First-principles data

DFT (r2SCAN) predicts that La₂In₅Ge [Pbam] has a field gradient Vzz (La) of 4.11 ×10²¹ V/m², a field gradient's asymmetry (La) of 0.12, a quadrupole coupling size (La) of 20.5 MHz, a highest NQR line (La) of 4.38 MHz, a field gradient Vzz (Ge) of 17.7 ×10²¹ V/m² and a field gradient's asymmetry (Ge) of 0.25.
r²SCAN+U gives VO(H₂PO₄)₂ [P4/ncc] a field gradient Vzz (V) of 5.14 ×10²¹ V/m², a field gradient's asymmetry (V) of 0.00, a quadrupole coupling size (V) of 6.46 MHz, a highest NQR line (V) of 1.38 MHz, a field gradient Vzz (H) of 3.69 ×10²¹ V/m² and a field gradient's asymmetry (H) of 0.08.
DFT (r2SCAN) gives Cu₄Si [I4/m] a field gradient Vzz (Cu) of 1.92 ×10²¹ V/m², a field gradient's asymmetry (Cu) of 0.36, a quadrupole coupling size (Cu) of 10.2 MHz, a highest NQR line (Cu) of 5.22 MHz, a field gradient Vzz (Si) of 0.64 ×10²¹ V/m² and a field gradient's asymmetry (Si) of 0.00.
DFT (r2SCAN) predicts that Y₄Cu₃In [Pmm2] has a field gradient Vzz (In) of 13.6 ×10²¹ V/m², a field gradient's asymmetry (In) of 0.02, a quadrupole coupling size (In) of 254 MHz and a highest NQR line (In) of 42.3 MHz.
DFT (r2SCAN) gives LaNi₂Sn [Pmma] a field gradient Vzz (La) of -4.87 ×10²¹ V/m², a field gradient's asymmetry (La) of 0.17, a quadrupole coupling size (La) of 24.2 MHz, a highest NQR line (La) of 5.18 MHz, a field gradient Vzz (Sn) of 2.77 ×10²¹ V/m² and a field gradient's asymmetry (Sn) of 0.22.
DFT (r2SCAN) predicts that CoGa₂Al [Cmcm] has a field gradient Vzz (Co) of 5.88 ×10²¹ V/m², a field gradient's asymmetry (Co) of 0.03, a quadrupole coupling size (Co) of 59.7 MHz, a highest NQR line (Co) of 12.8 MHz, a field gradient Vzz (Ga) of -4.86 ×10²¹ V/m² and a field gradient's asymmetry (Ga) of 0.39.
r²SCAN+rVV10 predicts that FrGaS₂ [C2/c] has a field gradient Vzz (Fr) of 15.5 ×10²¹ V/m², a field gradient's asymmetry (Fr) of 0.16, a field gradient Vzz (Ga) of -1.63 ×10²¹ V/m², a field gradient's asymmetry (Ga) of 0.02, a quadrupole coupling size (Ga) of 6.75 MHz and a highest NQR line (Ga) of 3.37 MHz.
DFT (r2SCAN) gives Mn₂CuSb₃ [P-4m2] a field gradient Vzz (Mn) of -1.81 ×10²¹ V/m², a field gradient's asymmetry (Mn) of 0.34, a quadrupole coupling size (Mn) of 14.5 MHz, a highest NQR line (Mn) of 4.24 MHz, a field gradient Vzz (Cu) of 0.63 ×10²¹ V/m² and a field gradient's asymmetry (Cu) of 0.00.